Relaxed structures from a DFT study of Si on Al's site near the interface of Al2O3 on Si(001)

They can include metastable forms and reference structures, such as a clean host or a free molecule. Learned potentials proposed many of the starting structures, and made any amorphous part.

A periodic cell (Al107H8O186Si209, charge -1), relaxed in HSE06:
510
Lattice="10.8885 10.8885 0 -10.8885 10.8885 0 0.0498 0.3116 31.9149" pbc="T T T"
O 1.438 4.2 0.095
O -6.886 7.073 0.136
O 1.395 15.165 0.116
O 4.111 6.979 0.202
Si 0.117 10.74 0.238
O -0.929 13.358 0.238
Si -2.524 2.568 0.547
Si 0.234 5.261 0.549
Si -5.821 5.892 0.544
Si -4.854 10.428 0.504
Si 5.995 10.427 0.497
Si 5.19 5.814 0.573
Si 3.095 8.156 0.647
Si -2.498 13.674 0.588
Si 0.159 16.202 0.562
Si -0.198 0.447 0.687
Si 2.557 3.149 0.729
Si -7.865 8.247 0.73
Si -3.159 8.73 0.66
Si 7.721 8.763 0.669
Si 2.494 14.058 0.699
Si 1.291 12.311 1.744
Si 1.389 6.946 1.784
Si -4.12 6.952 1.841
Si -1.34 9.674 1.801
Si -3.947 12.248 1.787
Si 6.86 12.225 1.841
Si 1.354 17.861 1.814
Si -1.342 4.154 1.889
Si 6.812 6.971 1.881
Si 4.254 9.68 1.944
Si 9.482 9.709 1.898
Si 1.419 1.53 1.992
Si 4.132 4.277 2.002
Si -6.57 9.673 1.991
Si -1.406 15.199 1.997
Si 4.054 15.203 1.983
Si 2.77 11.07 3.145
Si 5.494 13.724 3.147
Si -2.707 5.583 3.167
Si 0.025 8.293 3.151
Si -8.034 11.032 3.248
Si -5.326 13.686 3.158
Si -0.022 13.707 3.215
Si 0.028 19.22 3.196
Si -0.006 2.849 3.335
Si 2.726 5.642 3.288
Si 5.493 8.278 3.341
Si -2.627 11.012 3.274
Si 2.679 16.542 3.311
Si -2.701 16.582 3.305
Si -5.359 8.257 3.374
Si 8.192 11.033 3.357
Si -4.05 4.207 4.541
Si -1.329 6.942 4.549
Si 1.411 9.671 4.511
Si 1.386 4.246 4.631
Si -9.467 9.679 4.563
Si -6.711 12.419 4.6
Si -1.318 12.39 4.642
Si 4.114 12.409 4.553
Si -4.043 15.111 4.568
Si 1.351 15.085 4.589
Si -1.324 17.913 4.64
Si -1.335 1.501 4.696
Si -6.8 6.951 4.669
Si 4.095 6.956 4.668
Si -3.977 9.646 4.651
Si 6.849 9.644 4.688
Si -5.405 5.559 5.944
Si 0.07 11.014 5.933
Si 2.757 13.76 5.94
Si 0.071 0.131 5.972
Si -2.71 2.894 5.984
Si 2.78 2.875 5.956
Si 0.021 5.607 5.965
Si 5.48 5.564 5.959
Si -8.143 8.332 5.987
Si -2.638 8.285 5.989
Si 2.734 8.345 5.963
Si 8.224 8.33 6.046
Si -5.374 11.031 5.969
Si 5.459 11.052 5.965
Si -2.686 13.773 5.966
Si 0.026 16.481 5.958
Si 1.419 1.507 7.325
Si -1.33 4.245 7.334
Si 4.124 4.232 7.327
Si -4.038 6.925 7.314
Si 6.841 6.929 7.338
Si 1.392 6.971 7.327
Si -6.762 9.683 7.329
Si -1.278 9.67 7.318
Si 4.104 9.684 7.331
Si -4.032 12.405 7.337
Si 1.41 12.383 7.31
Si 6.829 12.407 7.34
Si -1.329 15.131 7.331
Si 4.123 15.107 7.307
Si 1.397 17.839 7.33
Si 9.6 9.696 7.36
Si 0.036 2.866 8.682
Si -2.679 5.597 8.702
Si 2.771 5.6 8.678
Si -5.396 8.305 8.675
Si 0.053 8.331 8.701
Si 5.479 8.314 8.683
Si -8.122 11.031 8.696
Si -2.646 11.033 8.676
Si 2.752 11.033 8.699
Si 8.226 11.056 8.697
Si 0.039 13.748 8.674
Si -5.407 13.771 8.685
Si 5.469 13.775 8.69
Si -2.678 16.48 8.706
Si 2.782 16.477 8.674
Si 0.053 19.209 8.7
Si 1.403 4.236 10.024
Si -1.321 6.987 10.041
Si -4.014 9.667 10.024
Si 6.867 9.672 10.034
Si -6.762 12.401 10.027
Si 4.119 12.4 10.029
Si 1.408 15.117 10.019
Si -1.32 17.87 10.045
Si -1.316 1.519 10.085
Si -4.04 4.233 10.051
Si -6.745 6.94 10.053
Si 4.134 6.947 10.06
Si -9.486 9.675 10.074
Si 1.396 9.679 10.083
Si -1.312 12.395 10.073
Si -4.04 15.118 10.054
Si -2.709 2.872 11.435
Si 2.749 2.85 11.377
Si -5.347 5.615 11.432
Si 0.047 5.62 11.362
Si -8.118 8.297 11.408
Si -2.673 8.325 11.433
Si 2.764 8.301 11.416
Si 8.217 8.325 11.433
Si -5.359 11.065 11.353
Si 5.524 11.071 11.361
Si -2.707 13.749 11.426
Si 2.749 13.741 11.383
Si -5.351 16.502 11.431
Si 0.052 16.503 11.359
Si 0.037 0.141 11.461
Si 0.033 11.032 11.467
Si -1.343 4.301 12.7
Si -6.697 9.688 12.663
Si 4.187 9.693 12.669
Si -6.727 15.07 12.684
Si 4.168 15.073 12.686
Si -1.344 15.182 12.692
Si 1.411 1.519 12.803
Si 1.384 6.939 12.775
Si -3.981 6.968 12.846
Si -1.364 9.688 12.842
Si 9.531 9.687 12.841
Si -4.055 12.376 12.822
Si 1.407 12.411 12.803
Si 6.833 12.384 12.827
Si 1.39 17.825 12.771
Si -3.982 17.856 12.843
Si -0.041 2.947 14.048
Si 2.826 5.523 14.002
Si -0.048 13.834 14.048
Si 2.832 16.414 14.004
Si -5.357 8.425 14.1
Si 5.534 8.426 14.096
Si -8.02 10.992 14.057
Si 2.863 11.002 14.057
Si -2.602 5.58 14.222
Si -0.007 8.282 14.159
Si -5.437 13.757 14.156
Si 5.457 13.767 14.166
Si -2.603 16.463 14.215
Si 0.001 19.168 14.158
Si -2.736 11.042 14.266
Si 8.159 11.048 14.261
Si -6.726 6.97 15.264
Si 4.159 6.97 15.253
Si 1.444 15.083 15.347
Si 1.446 4.191 15.357
Si -9.432 9.666 15.362
Si 1.446 9.675 15.352
Si -1.382 1.662 15.51
Si -1.389 12.548 15.511
Si -4.049 15.088 15.513
Si 6.849 15.097 15.529
Si -6.78 12.368 15.553
Si 4.101 12.381 15.552
Si -1.282 6.949 15.678
Si -4.112 9.69 15.709
Si 6.779 9.698 15.699
Si -1.281 17.835 15.674
Si -10.416 11.492 16.393
Si 0.467 11.494 16.397
Si -5.175 5.914 16.649
Si 5.707 5.908 16.633
Si 2.68 8.139 16.603
Si -8.727 13.176 16.562
Si 2.147 13.182 16.559
Si 2.684 19.017 16.628
Si 0.526 5.809 16.755
Si 0.524 16.69 16.752
Si -2.898 8.116 17.029
Si -2.936 13.619 17.029
Si 7.972 13.628 17.041
Si -2.906 19.004 17.015
O 1.576 7.023 17.131
Si -5.284 11.324 17.093
Si 5.608 11.34 17.071
O 1.576 17.9 17.157
O -4.026 6.929 17.29
O -4.033 17.817 17.257
O -3.909 12.268 17.505
O 6.981 12.285 17.495
H 0.156 0.315 17.82
H 4.943 5.352 17.766
O -7.294 8.699 17.819
O 3.583 8.723 17.791
H 0.162 11.215 17.831
H 4.935 16.242 17.768
O 2.183 2.362 18.225
O 0.448 5.059 18.21
O 2.135 13.257 18.222
O 0.44 15.924 18.198
O -2.344 8.772 18.39
O 8.518 8.756 18.393
O -2.587 3.345 18.477
O -2.62 14.252 18.453
O -5.682 11.267 18.727
O 5.202 11.29 18.7
Al 1.051 3.635 19.254
O -9.409 10.047 19.294
O 1.492 10.04 19.312
Al 1.617 11.748 19.302
Al -9.265 11.752 19.288
Al 1.061 14.513 19.272
Al 3.718 8.274 19.448
Al -3.844 11.779 19.407
Al 7.032 11.796 19.392
Al -7.149 8.268 19.481
O 2.484 4.66 19.637
O 5.414 7.613 19.614
O -2.088 11.505 19.626
O 8.787 11.499 19.601
O 2.497 15.567 19.61
O 0.35 2.054 19.686
O -5.45 7.608 19.656
Al 1.155 16.949 19.728
Al 1.152 6.049 19.773
O 0.365 12.931 19.768
O -5.505 15.584 19.835
O 5.417 15.611 19.827
O -3.002 16.516 19.839
O -2.952 5.603 19.889
Al -2.219 9.632 19.942
Al 8.632 9.649 19.929
O 2.242 7.474 19.997
O 2.238 18.376 20.006
Al -4.609 6.154 20.087
O -0.196 7.215 20.125
Al -3.266 14.666 20.127
Al -4.665 17.037 20.056
O -0.213 18.106 20.063
Al -3.23 3.77 20.158
O -3.959 10.161 20.295
O 6.887 10.185 20.284
O -4.318 13.185 20.303
O 6.593 13.19 20.316
Al 0.858 8.786 20.382
Al -6.417 11.117 20.427
Al 4.462 11.112 20.382
Al 0.847 19.678 20.357
O -7.976 11.943 20.51
O 2.933 11.975 20.474
Al -1.046 1.588 20.633
Al 3.891 4.411 20.612
O 0.244 4.681 20.573
Al 3.911 15.34 20.584
O 0.269 15.588 20.56
Al -1.749 6.613 20.747
O -6.586 9.421 20.704
O 4.279 9.424 20.666
Al -1.058 12.478 20.687
Al -1.806 17.564 20.651
O -0.707 9.659 20.844
O -0.736 20.508 20.817
Al -4.843 8.739 20.977
Al 6.008 8.74 20.956
O -2.792 8.101 21.094
O -1.84 14.025 21.127
O -2.843 19.025 21.074
O -1.812 3.107 21.179
O 4.178 13.955 21.628
O -6.754 13.901 21.66
O -4.744 6.588 21.835
O 6.094 6.605 21.799
O -5.605 11.607 21.934
O 5.198 11.641 21.917
O -0.254 0.915 22.035
O 3.407 5.483 22.034
O -3.958 14.949 22.042
O 3.429 16.411 22.013
O 1.377 9.175 22.13
Al -8.1 12.79 22.065
Al 2.907 12.786 22.057
Al -5.017 13.378 22.072
Al 5.862 13.395 22.075
O 6.944 14.931 22.077
Al -0.475 15.457 22.118
O 1.375 20.09 22.123
Al -0.434 4.398 22.164
O -0.341 11.831 22.174
O -1.831 16.647 22.188
O -1.793 5.655 22.264
O 1.612 14.03 22.326
O 1.52 3.118 22.38
Al -0.248 20.921 22.526
Al -0.225 10.01 22.574
O -4.604 9.144 22.742
O 6.164 9.15 22.724
Al 4.646 6.469 22.773
Al 4.685 17.346 22.788
Al -2.673 8.425 22.91
Al 8.187 8.457 22.883
Al -4.146 10.936 22.947
Al 6.605 10.937 22.942
O -3.47 12.565 22.896
O 7.335 12.556 22.932
Al -2.535 14.037 22.931
Al -2.562 3.1 22.991
Al 2.181 4.627 23.006
Al 2.185 15.57 22.971
O 0.738 16.558 23.017
Al -3.653 5.552 23.134
O 0.723 5.573 23.076
Al -3.681 16.475 23.087
O -0.889 8.238 23.171
O -0.908 19.226 23.192
O -6.863 7.977 23.258
O 3.946 7.954 23.278
O -2.459 10.193 23.33
O 8.286 10.22 23.263
O -8.73 11.761 23.334
O 2.169 11.799 23.289
Al -8.423 8.785 23.401
Al 0.53 12.893 23.382
O -0.777 14.181 23.355
O -0.818 3.128 23.461
Al 2.376 8.724 23.458
Al 0.408 1.757 23.55
Al 0.034 17.929 23.945
O -3.259 18.054 23.943
Al 0.008 6.947 23.977
O -3.227 7.129 23.986
O -5.55 13.618 23.975
O 5.23 13.582 24.01
O 5.485 16.42 24.022
O -5.403 16.452 23.996
O -0.211 21.745 24.247
O -2.921 4.324 24.336
Al -5.869 9.18 24.29
Al 4.911 9.177 24.29
O -2.907 15.262 24.274
O 0.039 10.565 24.355
O 2.955 15.044 24.443
O 3.002 4.121 24.457
O -5.106 10.821 24.506
O 5.636 10.826 24.501
O 1.448 7.782 24.631
O 1.494 18.757 24.567
O 3.111 9.736 24.747
O -7.638 9.774 24.702
Al -6.119 15.079 24.717
Al 4.715 15.068 24.741
Al 9.069 10.499 24.84
Al -1.623 10.355 24.914
Al -8.682 11.331 25.096
Al 1.926 11.286 25.054
Al -5.755 12.307 25.094
Al 4.929 12.279 25.128
O 0.96 13.005 25.153
O 1.085 2.032 25.315
O -0.63 17.081 25.329
O -0.61 6.104 25.392
Al -2.004 5.028 25.628
Al 7.358 7.695 25.63
O 5.668 8.29 25.64
Al -2.013 15.988 25.57
Al -3.467 7.646 25.683
O -5.154 8.281 25.656
O 8.505 9.058 25.698
O 3.292 12.433 25.7
O -7.389 12.454 25.673
O -2.238 8.933 25.766
Al 2.247 14.016 25.849
Al 2.368 3.128 25.876
O -2.329 11.361 26.202
O 8.458 11.498 26.185
Al 2.012 19.316 26.207
Al 1.993 8.436 26.251
O -9.422 10.217 26.424
O -3.181 17.007 26.412
O -3.145 6.068 26.479
O -6.358 15.198 26.492
O 4.447 15.194 26.514
O 1.47 10.195 26.609
O 5.734 12.834 26.625
O -4.967 12.863 26.576
O 1.819 15.779 26.572
O 1.893 4.867 26.653
O -1.006 4.186 26.838
O 3.461 7.411 26.785
O -1.013 15.166 26.784
O 3.472 18.303 26.754
Al 0.308 5.719 26.947
Al 0.26 16.639 26.904
Al 3.471 5.682 27.114
Al 3.368 16.567 27.068
O 0.792 7.497 27.24
Al -3.487 12.2 27.184
Al 7.262 12.252 27.19
O 0.79 18.419 27.163
Al -5.685 8.087 27.432
Al 5.168 8.105 27.426
Al -2.639 9.718 27.394
Al 8.178 9.77 27.36
O -3.646 8.258 27.688
O 7.202 8.293 27.667
Al -10.47 10.853 27.732
O -8.098 13.729 27.719
Al -6.101 13.716 27.699
Al 4.608 13.704 27.751
O 2.669 13.767 27.787
Al 0.405 10.837 27.893
O 0.01 12.501 27.867
Al -1.093 13.813 27.889
O -0.973 20.628 27.901
Al -1.251 2.941 28.008
O -0.958 9.698 28.067
O -2.822 13.489 28.106
Al -3.298 17.483 28.138
O 5.628 6.51 28.239
Al -3.277 6.565 28.203
O -3.823 10.853 28.238
O 6.99 10.884 28.236
O 7.919 13.525 28.165
O -0.283 1.498 28.332
O -5.232 6.514 28.28
O -6.194 9.404 28.385
O 4.651 9.416 28.375
Al -0.272 19.043 28.443
Al -0.248 8.112 28.536
O -1.483 17.812 28.499
O -1.466 6.889 28.621
O 0.518 5.215 28.708
O 0.499 16.176 28.68
Al 1.928 4.179 28.79
O -6.433 12.215 28.794
O 3.293 16.164 28.846
O 3.382 5.205 28.873
O -9.087 10.941 28.929
O 4.263 12.207 28.856
O -5.178 14.615 28.936
Al 1.858 15.103 28.857
Al -8.159 12.416 28.954
O 5.556 14.624 28.984
Al -5.414 10.721 29.14
Al 5.367 10.752 29.143
Al 2.514 12.441 29.054
O -2.933 5.184 29.296
O 1.685 10.875 29.291
O -2.954 16.146 29.264
Al 5.086 5.327 29.428
Al 4.975 16.264 29.425
Al -3.454 14.486 29.49
Al 7.248 14.5 29.537
Al -1.078 5.369 29.639
O -1.058 14.453 29.554
Al -1.108 16.341 29.577
O -0.992 3.482 29.683
O 1.655 2.696 29.85
O 0.523 19.516 29.843
O 0.619 8.593 29.931
O 1.529 13.671 29.958
Al -0.014 2.067 30.166
Al -9.493 9.945 30.373
Si 1.414 9.791 30.61
Al -0.163 13.369 30.601
O -0.47 11.661 30.747
O 5.701 10.918 30.846
O -5.182 10.874 30.855
O -10.477 11.333 31.043
O -5.308 16.393 31.049
O 5.494 16.434 31.04
O -0.584 5.974 31.183
H -2.741 8.641 31.184
H 8.203 8.69 31.209
O 2.839 9.26 31.153
O 7.532 14.03 31.155
O -3.322 14.087 31.151
O -0.637 16.864 31.161
O -8.292 9.587 31.501
H 3.394 13.864 31.496
H -7.506 13.704 31.551
O -1.1 1.986 31.893
